DFT results

With DFT-HSE06, we obtain for O vacancy near the amorphous SiO₂/amorphous InGaZnO₄ interface (distance to interface 1 = 0.8 Å, in a-InGaZnO₄, nearest neighbors 1 × Ga, 1 × In, 1 × Si) (remark: one site in one model; one charge is only metastable; the glass itself may hold the carrier; a lower structure may be missing; this method missed its lab check) a +2/0 CTL referenced to the VBM of amorphous InGaZnO₄ of 3.19 eV, a thermodynamic transition level (+2/0), energy below the conduction band minimum of amorphous InGaZnO₄ of -0.57 eV, a +2/0 CTL referenced to the VBM of amorphous SiO₂ of 3.57 eV and a thermodynamic transition level (+2/0), energy below the conduction band minimum of amorphous SiO₂ of 3.90 eV.